- NiFeCr4S8 (F-43m): DFT-r2SCAN DOS(EF) 0.070 per eV per atom
- IrAuSn2 intermetallic (P-3m1): DFT-r2SCAN DOS(EF) 0.38 per eV per atom